crystal; system; functional; remark; core-level Hf 4f7/2 binding energy (from the vacuum level of the adsorbate-free surface, calibrated to one measured line) [eV]
amorphous HfO₂ with a surface fluorine density of 6.7 nm⁻²; "surface Hf atom (bonded to 5 F and O, and to Cl of the adsorbate; 1.7 Å below the adsorbate-free surface's top heavy atom) beside reacted SiCl4 (split into Cl3Si (on O) and Cl (on Hf)), adsorbate coverage of 0.84 per nm²"; r2SCAN ΔSCF on r2SCAN+rVV10 geometries; "its lab check passed, but had no case like this; one small patch, and a learned potential made the glass; the surface is metastable, as it has a lower form; its calibration, in a metal, may not carry over; other products may be lower; less sure for a transition metal in a compound"; 23.05